DFT results

crystal	system	theory	remark	thermochemical threshold energy at 0 K [eV]
the gas-phase dissociative ionization e⁻ + Mn(OH)2 → Mn(OH) + OH⁺ + 2 e⁻	-	CCSD(T)//ωB97X-D3(BJ)	not checked against measurements	17.35
appearance of H⁺ from gaseous InH2(NH3) under electron impact (co-products: InH(NH3) + 2 e⁻)	-	B2GP-PLYP-D3(BJ)//ωB97X-D3(BJ)	not checked against measurements	15.09
gas-phase ion-pair formation e⁻ + GeH2Me2 → GeH2Me⁺ + CH3⁻ + e⁻	-	r²SCAN-D4//ωB97X-D3(BJ)	not checked against measurements	10.67
gas-phase dissociative electron attachment e⁻ + SnCl3(OSiMe3) → SnCl2(OSiMe3)⁻ + Cl	-	PBE0-D3(BJ)//ωB97X-D3(BJ)	not checked against measurements	-0.26
reaction IrFCl2(g) + e⁻ → IrFCl⁺(g) + Cl⁻(g) + e⁻	-	r²SCAN-D4//ωB97X-D3(BJ)	not checked against measurements	9.17
gas-phase dissociative electron attachment e⁻ + TeEt2 → TeEt + C2H5⁻	-	B2GP-PLYP-D3(BJ)//ωB97X-D3(BJ)	not checked against measurements	2.43
electron ionization of gaseous Fe(CO)(NO) with neutral loss of Fe(CO) to leave NO⁺ and 2 free electrons	-	B2GP-PLYP-D3(BJ)//ωB97X-D3(BJ)	not checked against measurements; the double hybrid and the other functionals disagree; a ground state's spin is unsure	10.85
CHClI⁻ formation by electron attachment to gas-phase CHFClI with loss of a neutral fluorine atom	-	ωB97M-V//ωB97X-D3(BJ)	not checked against measurements	2.91
gas-phase dissociative ionization e⁻ + SiMeCl → SiCl + CH3⁺ + 2 e⁻	-	ωB97M-V//ωB97X-D3(BJ)	not checked against measurements	12.93
the gas-phase dissociative ionization e⁻ + TeMeCl → TeCl + CH3⁺ + 2 e⁻	-	ωB97M-V//ωB97X-D3(BJ)	not checked against measurements	11.95
gas-phase dissociative ionization e⁻ + GaMe2Br → GaMeBr⁺ + CH3 + 2 e⁻	-	CCSD(T)//ωB97X-D3(BJ)	not checked against measurements	10.08
gas-phase reaction e + Ag(C2H4) → Ag⁺ + C2H4 + 2e	-	ωB97M-V//ωB97X-D3(BJ)	not checked against measurements	7.35
gas-phase dissociative electron attachment e⁻ + Ta(NtBu)(OH)3 → Ta(OH)3⁻ + NtBu	-	ωB97M-V//ωB97X-D3(BJ)	not checked against measurements	5.85
the gas-phase dissociative electron attachment e⁻ + TaHF3 → TaF3⁻ + H	-	r²SCAN-D4//ωB97X-D3(BJ)	not checked against measurements	2.00
gas-phase dissociative ionization e⁻ + ZrCl3(NHMe) → ZrCl2(NHMe) + Cl⁺ + 2 e⁻	-	B2GP-PLYP-D3(BJ)//ωB97X-D3(BJ)	not checked against measurements	17.93
dissociative electron attachment to gas-phase Co(O)H2 yielding H⁻ and Co(O)H	-	r²SCAN-D4//ωB97X-D3(BJ)	not checked against measurements; the double hybrid and the other functionals disagree; a species has a lower, rearranged form; the neutral has a lower form	1.16
gas-phase dissociative ionization e⁻ + iPr-fmd → CH3CHNCHNCH(CH3)2 + CH3⁺ + 2 e⁻	parent molecule: the neutral radical of the N,N'-diisopropylformamidinato ligand	ωB97M-V//ωB97X-D3(BJ)	not checked against measurements	10.84
the gas-phase dissociative electron attachment e⁻ + Si(CF3)Cl3 → Si(CF3)Cl2⁻ + Cl	-	PBE0-D3(BJ)//ωB97X-D3(BJ)	not checked against measurements	1.73
the gas-phase dissociative electron attachment e⁻ + ZrF(NMe2)2 → ZrF(NMe2)⁻ + NMe2	-	B2GP-PLYP-D3(BJ)//ωB97X-D3(BJ)	not checked against measurements	3.48
dissociative electron attachment to gas-phase CH2FCF3 yielding F⁻ and CH2FCF2	parent molecule: 1,1,1,2-tetrafluoroethane	PBE0-D3(BJ)//ωB97X-D3(BJ)	not checked against measurements	1.98
NbH⁻ formation by electron attachment to gas-phase Nb(O)H with loss of a neutral oxygen atom	-	r²SCAN-D4//ωB97X-D3(BJ)	not checked against measurements; a ground state's spin is unsure	7.07
dissociative electron attachment to gas-phase HC3N yielding H⁻ and NCCC	parent molecule: cyanoacetylene	B2GP-PLYP-D3(BJ)//ωB97X-D3(BJ)	not checked against measurements; spin-contaminated	5.41
gas-phase dissociative electron attachment e⁻ + CH2SiMe3 → CH3Si(CH2)CH3⁻ + CH3	parent molecule: trimethylsilylmethyl radical	ωB97M-V//ωB97X-D3(BJ)	not checked against measurements	2.53
the gas-phase ion-pair formation e⁻ + Sc(vinyl)Cl2 → ScCl2⁺ + C2H3⁻ + e⁻	-	CCSD(T)//ωB97X-D3(BJ)	not checked against measurements	10.14
gas-phase dissociative ionization e⁻ + Mo(NtBu)(NMe2) → Mo(NMe2) + NtBu⁺ (rearranged) + 2 e⁻	-	ωB97M-V//ωB97X-D3(BJ)	not checked against measurements	10.61
ZrBr2⁻ formation by electron attachment to gas-phase ZrClBr2 with loss of a neutral chlorine atom	-	CCSD(T)//ωB97X-D3(BJ)	not checked against measurements; a ground state's spin is unsure	3.59
the gas-phase dissociative electron attachment e⁻ + GaH2(PH3) → GaH(PH3)⁻ + H	-	ωB97M-V//ωB97X-D3(BJ)	not checked against measurements	1.75
the gas-phase dissociative electron attachment e⁻ + SnMe(OH) → SnMe + OH⁻	-	r²SCAN-D4//ωB97X-D3(BJ)	not checked against measurements	2.27
gas-phase dissociative ionization e⁻ + Si(NEt2)(OMe)3 → Si(OMe)3⁺ + NEt2 + 2 e⁻	-	PBE0-D3(BJ)//ωB97X-D3(BJ)	not checked against measurements	10.29
SbI⁻ formation by electron attachment to gas-phase SbI2 with loss of a neutral iodine atom	-	CCSD(T)//ωB97X-D3(BJ)	not checked against measurements	0.26
the gas-phase dissociative ionization e⁻ + RuF2(CO)2 → RuF2(CO)⁺ + CO + 2 e⁻	-	r²SCAN-D4//ωB97X-D3(BJ)	not checked against measurements; a ground state's spin is unsure	10.98
electron ionization of gaseous C4H2 with neutral loss of CHCC to leave CH⁺ and 2 free electrons	parent molecule: butadiyne	ωB97M-V//ωB97X-D3(BJ)	-	19.34